DFT results

When Ag5 Mg1 Pd6 (Cmmm) is calculated with DFT-r2SCAN, the 4d-projected electron count per Pd site in the occupied bands is 9.5, the band center ε_4d − EF of occupied Pd states is -2.09 eV, the 4d-projected electron count per Ag site in the occupied bands is 9.8 and the band center ε_4d − EF of occupied Ag states is -4.38 eV.

When In3 La2 Sn3 (Pmmm) is calculated with DFT-r2SCAN, the 5p-projected electron count per In site in the occupied bands is 1.8, the band center ε_5p − EF of occupied In states is -2.82 eV, the 5s-projected electron count per Sn site in the occupied bands is 1.4, the band center ε_5s − EF of occupied Sn states is -6.98 eV, the 5p-projected electron count per Sn site in the occupied bands is 2.4 and the band center ε_5p − EF of occupied Sn states is -2.49 eV.

We ran DFT-r2SCAN on Co3 Dy4 Ga16 (P4/mmm) and found that its 4p-projected electron count per Ga site in the occupied bands is 2.0 and its band center ε_4p − EF of occupied Ga states is -3.55 eV.

When C28H40B2N8Ni (P-1) is calculated with r2SCAN+rVV10, the 2p-projected electron count per B site in the occupied bands is 1.7, the DOS-weighted average of E − E_VBM over occupied B 2p states is -4.64 eV, the 2p-projected electron count per C site in the occupied bands is 3.0 and the DOS-weighted average of E − E_VBM over occupied C 2p states is -4.76 eV.